Computed values

formula & symmetry & functional & result \\
\hline
Mg5Ag3 & No. 139 & r2SCAN & unscreened plasma energy of free electrons 7.36 eV; least unscreened plasma energy over polarisations 6.83 eV; lowest plasmon 8.93 eV; plasmonic quality −ε1/ε2 at 633 nm 1.0; sunlight absorbed by an opaque piece 21 %; daylight through a 10 nm film 19 % \\
HfIrGa & P-62m & r2SCAN & net spin moment (with spin-orbit coupling) 0.05 μB per formula unit \\
Th3PaSe4 & No. 139 & r²SCAN+rVV10 & electrons per atom (filled shells, Th 6d) 2.8; electrons per atom (filled shells, Th 5f) 0.7; band centre from the Fermi level (filled shells, Th 5f) -1.96 eV; electrons per atom (filled shells, Pa 6d) 2.9; electrons per atom (filled shells, Pa 5f) 1.9; band centre from the Fermi level (filled shells, Pa 5f) -0.91 eV \\
Ba3Au4Sb2 & C2/m & r²SCAN+rVV10 & bulk modulus 54 GPa \\
Ba2NiCu3Si2 & P3m1 & r2SCAN & unscreened plasma energy of free electrons 4.13 eV; least unscreened plasma energy over polarisations 2.16 eV; lowest plasmon 10.99 eV; plasmonic quality −ε1/ε2 at 633 nm 0.43; sunlight absorbed by an opaque piece 45 %; daylight through a 10 nm film 45 % \\
Na2Ca3I8 & C2/m & r²SCAN+rVV10 & mean Bader charge (Na) 0.87 e; mean Bader charge (Ca) 1.52 e; mean Bader charge (I) -0.79 e \\
V5CP2 & No. 55 & r2SCAN & mean Bader basin volume (V) 9.6 Å³; mean Bader basin volume (C) 11.0 Å³; mean Bader basin volume (P) 16.8 Å³ \\
Bi3CmRu4O14 & No. 166 & r2SCAN & field gradient Vzz (Bi) -11.8 ×10²¹ V/m²; field gradient's asymmetry (Bi) 0.78; quadrupole coupling size (Bi) 121 MHz; highest NQR line (Bi) 19.1 MHz \\